Simulation summary

[DFT-r2SCAN] Bi2 Ni2 Sr1 (I4/mmm): computed electronic band gap E_g with SOC included = 0.00 eV
[DFT-r2SCAN] Hf2 Ir1 (I4/mcm): computed electronic band gap E_g with SOC included = 0.00 eV
[DFT-HSE06] SnSiSe3 (P-31m): computed electronic band gap E_g with SOC included = 0.00 eV
[r2SCAN+rVV10] Tl4La3NpS8 (R-3m): computed electronic band gap E_g with SOC included = 1.26 eV
[DFT-r2SCAN] Mo1 V1 W1 (I4mm): computed electronic band gap E_g with SOC included = 0.00 eV
[DFT-r2SCAN] Mg1 P1 Pt5 (P4/mmm): computed electronic band gap E_g with SOC included = 0.00 eV
[DFT-r2SCAN] Au1 Cu5 (P4/mmm): computed electronic band gap E_g with SOC included = 0.00 eV
[DFT-r2SCAN] Co3 N1 Sn1 (Fd-3m): computed electronic band gap E_g with SOC included = 0.00 eV
[DFT-r2SCAN] Ru3Rh3Pt (P63/m): computed electronic band gap E_g with SOC included = 0.00 eV
[DFT-r2SCAN] Dy2 Rh3 Sn5 (Cmc21) (remark: 4f levels left out): computed electronic band gap E_g with SOC included = 0.00 eV
[r2SCAN+U] Cu2 F8 Rb1 Sn1 (P-1): computed electronic band gap E_g with SOC included = 0.00 eV
[DFT-r2SCAN] Ir5 Ta1 Ti6 (Immm): computed electronic band gap E_g with SOC included = 0.00 eV
[r2SCAN+rVV10] Hg5In4Cl4 (C2/m): computed electronic band gap E_g with SOC included = 0.00 eV
[DFT-r2SCAN] Ga5 Hf1 Sc4 (P4/mmm): computed electronic band gap E_g with SOC included = 0.00 eV
[r2SCAN+rVV10] Au1 Sb4 Te7 (P-3m1): computed electronic band gap E_g with SOC included = 0.00 eV
[DFT-r2SCAN] CrCmPoO6 (P-31c): computed electronic band gap E_g with SOC included = 0.52 eV